Computed values

Crystal; Symmetry; System; Functional; Remark; Result
L10 ZnPt; -; -; r²SCAN+rVV10//rev-vdW-DF2; not checked against measurements; E_form -0.6 eV per atom
amorphous InGaZnO₄; -; "O atom (bonded to 2 In, 1 Ga and 1 Zn; 2.61 Å from the defect) at an O vacancy holding one H (charge +1; as H on metal; the missing O was bonded to 1 In, 2 Ga and 1 Zn; nearest metals Ga at 1.9 Å, Zn at 2.1 Å, In at 2.3 Å, Ga at 2.5 Å and Ga at 2.9 Å)"; r2SCAN meta-GGA; "such values missed their lab check; a learned potential made the glass"; "¹⁷O quadrupole coupling C_Q (eQV_zz/h) 5.62 MHz; quadrupolar asymmetry 0.57"
Al2Y; Fd-3m; jump of one host Al atom into a neighboring Al vacancy, 2.78 Å jump with fractional vector 0, -0.25, 0.25; DFT (PBEsol); not checked against measurements; migration barrier 0.81 eV
hydrogenated amorphous silicon carbonitride (SiCN:H) with 39% H (modelled as Si36N22C28H54); -; reaction Si-CH3 + H2S → Si-SH + CH4 of one molecule with one Si-CH3 bond, at one 1.87 Å bond picked as typical, with the attacked Si bonded to 1 H and 3 C, and the leaving C to 3 H and 1 Si at angles of 105°, 113° and 114° to the bond, at the transition state; r²SCAN+rVV10; "the glass is a bond-switching model; the highest of 2 saddles"; "Bader effective charge of the Si being attacked 2.59 e; q_Bader(leaving C) -0.29 e; Bader charge of the sulfur from the molecule -0.60 e; net atomic charge of the transferred H from Bader analysis 0.17 e"
gaseous WCp2; -; name: bis(cyclopentadienyl)tungsten; ωB97X-D3(BJ); -; "Hirshfeld charge q(W) 0.20 e; Hirshfeld charge per Cp ligand -0.10 e; unpaired spin population on tungsten from Hirshfeld analysis 1.59; Hirshfeld spin population on each cyclopentadienyl ligand 0.21"
nitrogen-on-oxygen substitutional defect in amorphous indium-gallium-zinc oxide (In:Ga:Zn molar ratio of 2:3:1); -; -; HISS; "a learned potential made the glass; not checked against measurements, and a related check on crystals missed"; "spread (1σ) of the +1/-1 defect transition level over sites 0.31 eV; standard deviation across defect sites of the +1/-1 thermodynamic transition level measured from the valence band edge 0.29 eV"
amorphous gallium zinc oxide with an atomic Ga:Zn ratio of 1:1; -; O atom (bonded to 3 Ga at 1.81 to 1.93 Å), quenched, defect-free, sample ID 1; HSE06 on r²SCAN geometries; "such values missed their lab check; a learned potential made the glass"; ¹⁷O quadrupole coupling C_Q (eQV_zz/h) 5.49 MHz
the aqueous cleavage of the Zn-O bond of Zn(OH)(H2O)2-OZn(OH)(H2O)2 (a cluster model of an oxide of In, Ga, Zn or Sn, such as IGZO or ITO) by HO2⁻ (keeping its O-O bond); -; 3 further explicit waters, etchant at 1 mol/L, a path on which the metal first binds the new group; ωB97M-V/SMD//B3LYP-D4; "this method missed its lab check; the metal has fewer neighbors than in many solids, so may react far more easily than its film; the metal may hold too few waters; ωB97M-V's barriers on metals are below measured ones; forms with a further bridge, which can be much lower, were left out"; "gas-phase electronic energy term in the Gibbs free energy barrier ΔG‡ at 25 °C 65.7 kJ mol⁻¹; implicit-solvent correction to the activation free energy at 25 °C -34.1 kJ mol⁻¹; ZPE contribution to ΔG‡ at 25 °C -7.2 kJ mol⁻¹; thermal enthalpy term ΔH‡_therm of the Gibbs energy of activation at 25 °C 0.1 kJ mol⁻¹; entropy term (-TΔS) of the free energy barrier at 25 °C -0.9 kJ mol⁻¹"